With GGA-PBEsol, we obtain for a (110)-oriented surface of HfMgSc2 (space group P4/mmm) (9.0 Å film) a surface energy of 1.3 J/m².

Calculations on AgAlSe4Zn2 (space group Fmm2) with optPBE-vdW yield an electron effective mass of 0.10 electron masses.

Calculations on a (010)-oriented surface of C6Hf5Sc (space group C2/m) (4.9 Å film) with HSE (remark: doubtful: it includes the strain energy of another functional's geometry) yield a surface energy of 4.1 J/m².

Calculations on a (010)-oriented surface of C2Sc2V (space group C2/c) (9.7 Å film) with HSE yield a calculated band gap of 0.0 eV.

With vdW-DF, we obtain for MoNb2Si2 (space group P4/mbm) a density of states within about 0.4 eV of the Fermi level of 0.640 states/eV per atom.

With r²SCAN+rVV10, we obtain for Ga on the Mn site in CuMnTe3Y (space group Cmcm) (1 in 6) a lattice constant a of 4.111 Å, a lattice constant b of 14.56 Å, a lattice constant c of 11.27 Å, a mean distance from the doped site to its 9 nearest neighbours of 3.411 Å and a change in volume per atom of -0.435 %.

Calculations on Ba8Bi5Se (space group I-4) with optB88-vdW yield a density of states within about 0.4 eV of the Fermi level of 0.653 states/eV per atom.

Calculations on a (010)-oriented surface of CaRb2Se4Sn2 (space group C2/m) (6.2 Å film) with BLYP (remark: doubtful: the cell's symmetry or starting geometry may have kept it from a lower structure) yield an electron affinity of 2.3 eV.

With r²SCAN, we obtain for B2Ta (space group I4_1/amd) a lattice constant a of 3.191 Å, a lattice constant c of 10.73 Å, a density of 12.32 g/cm³, a mean distance to the nearest neighbour of 1.988 Å and a shortest distance between two atoms of 1.783 Å. Experimentally, B2Ta (P6/mmm) has a density of 12.58 g/cm³.

Calculations on a neutral Cu interstitial in CdS5SeZn5 (space group R3) (24-atom cell, from the pure elements) with r²SCAN+rVV10 (remark: doubtful: it includes the strain energy of another functional's geometry) yield a formation energy of 2.9 eV.

Calculations on a (010)-oriented surface of CsPdTe (space group C2/m) (9.1 Å film) with HSE yield an electron affinity of 4.0 eV.

With SOGGA, we obtain for a 2D form of PtSe4Ti (space group C2/m) (1 layer) an electron affinity of 4.7 eV.